Calculations on C<sub>2</sub>H<sub>12</sub>Ga<sub>2</sub>N<sub>2</sub> (P2<sub>1</sub>/c, monoclinic) (external pressure of 0.5 GPa) with rVV10 yield a computed direct gap E<sub>g</sub>,dir of 4.572 eV.
Calculations on Hg<sub>2</sub>Zn<sub>5</sub>S<sub>7</sub> (I-4m2, tetragonal) (-3% biaxial (001) strain at constant perpendicular cell length) with HSE06 yield a computed direct gap E<sub>g</sub>,dir of 1.838 eV, a directionally averaged hole effective mass (harmonic mean) of 0.495 m0, an E(ε) − E(0) of 19.27 meV/atom and an average of the two in-plane principal stresses (tension taken as positive) of -5.099 GPa.
With TPSS, we obtain for TlPtSbO<sub>6</sub> (P312, trigonal) a computed direct gap E<sub>g</sub>,dir of 0.656 eV.
Calculations on C<sub>4</sub>H<sub>8</sub>N<sub>10</sub>S<sub>8</sub> (P-1, triclinic) with RS-DDH yield a computed direct gap E<sub>g</sub>,dir of 2.393 eV.
Calculations on NbIrSi (F-43m, cubic) with WC yield a computed direct gap E<sub>g</sub>,dir of 0.909 eV.
With HSE06+D3(BJ), we obtain for SOCl<sub>2</sub> (P2<sub>1</sub>/m, monoclinic) a computed direct gap E<sub>g</sub>,dir of 4.876 eV.
Calculations on C<sub>2</sub>H<sub>8</sub>FNOGe (P-1, triclinic) (external pressure of 4.5 GPa) with DD-r²SCANH yield a computed direct gap E<sub>g</sub>,dir of 8.034 eV.
Calculations on C<sub>6</sub>H<sub>2</sub>Br<sub>2</sub>N<sub>2</sub>O (P2<sub>1</sub>2<sub>1</sub>2<sub>1</sub>, orthorhombic) (external pressure of 3 GPa) with HSE12s yield a computed direct gap E<sub>g</sub>,dir of 2.545 eV and a directionally averaged hole effective mass (harmonic mean) of 4.574 m0.
Calculations on C<sub>10</sub>H<sub>10</sub>Cl<sub>2</sub>CdN<sub>6</sub>O<sub>2</sub> (P-1, triclinic) (under biaxial strain of +2.4% in the (001) plane) with LAK yield a computed direct gap E<sub>g</sub>,dir of 3.121 eV.
With PBE0, we obtain for CClF3 (Cmc21) (at 4 GPa) a computed direct gap E<sub>g</sub>,dir of 9.594 eV.
With sX-LDA, we obtain for β-Ga2Se3 (Cc) (+5.4% shear strain between [100] and [010]) a computed direct gap E<sub>g</sub>,dir of 1.732 eV. Experimentally, unstrained Ga2Se3 (β, Cc) has a band gap of 1.98 eV (300 K, electrical).
Calculations on OsSbP (Pmn2<sub>1</sub>, orthorhombic) with PBEsol0 yield a computed direct gap E<sub>g</sub>,dir of 2.381 eV.